When an O atom (bonded to 1 Ga and 3 Zn at 1.92 to 2.06 Å) in a-InGaZnO4 obtained at a quenching rate of 270 K ps⁻¹ (quenched, defect-free, sample ID 1) is calculated with r2SCAN (remark: such values missed their lab check; a learned potential made the glass), the ¹⁷O QCC (C_Q) is -3.18 MHz and the asymmetry η_Q of the quadrupole coupling tensor is 0.74.